thortveitite-type Mg2As2O7 [C2/m] / r2SCAN+rVV10 / G 58 GPa / E-modulus 149 GPa
As2 Ge1 Ni1 O6 [#146] / r2SCAN+rVV10 / G 31 GPa / E-modulus 78 GPa